Calculated properties

We ran hybrid DFT (HSE06) on BeCd₄SeTe₄ (R3m) and found that its calculated direct gap Eg,dir is 1.393 eV.

We ran r²SCANh on BeCsBrCl₂ (Cc) (uniaxial strain ∥ [100]: -1.2%) and found that its calculated direct gap Eg,dir is 6.539 eV.

When BaP (P6̄2m) (constrained to the CaP lattice) is calculated with hybrid DFT (HSE06), the calculated direct gap Eg,dir is 0.629 eV.

When Cs3KAu2AsP (Pm) is calculated with hybrid DFT (HSE06), the calculated direct gap Eg,dir is 1.495 eV.

When ZnBeS₂ (I4̄2d) is calculated with HSE12s, the calculated direct gap Eg,dir is 4.192 eV.

We ran SCAN on AuSr₂As (R3̄m) and found that its calculated direct gap Eg,dir is 0.541 eV.

We ran hybrid DFT (HSE06) on ordered TlAuSe₁.₅S₀.₅ (Amm2) (uniaxial strain ∥ [010]: -1.2%) (remark: doubtful) and found that its calculated direct gap Eg,dir is 1.299 eV.

When barium metatantalate (P3̄1m) ((112̄0)-plane biaxial strain: -3%) is calculated with DFT (r2SCAN), the calculated direct gap Eg,dir is 4.995 eV. Experiment gives unstrained BaTa2O6 (tetragonal, P4/mbm) a band gap of 3.8 eV.

We ran hybrid DFT (HSE06) on RbSeO₄ (P1̄) and found that its calculated direct gap Eg,dir is 5.741 eV.

When Ca₃NP (P6₃/mmc) is calculated with r²SCAN+D4+SOC, the calculated direct gap Eg,dir is 1.176 eV.

We ran B1WC on AuLa₅S₈ (I4̄) and found that its calculated direct gap Eg,dir is 2.476 eV.

When rock-salt indium(III) nitride is calculated with HSE12+SOC, the calculated direct gap Eg,dir is 2.379 eV. As measured, InN (P63mc) has a band gap of 0.7 eV (300 K, direct).

When indium orthoniobate (P2/c) is calculated with WC, the calculated direct gap Eg,dir is 3.260 eV.

When Na2Bi2O2SSe (P4mm) (-1.5% uniaxial strain along [001]) is calculated with hybrid DFT (HSE06), the calculated direct gap Eg,dir is 2.046 eV.

We ran GW (G₀W₀@r²SCAN) on Li2HgSnSeTe3 (Cm) (+0.8% uniaxial strain along [010]) and found that its calculated direct gap Eg,dir is 1.476 eV.

We ran hybrid DFT (HSE06) on Sr4GeSI2 (P2/m) and found that its calculated direct gap Eg,dir is 0.648 eV.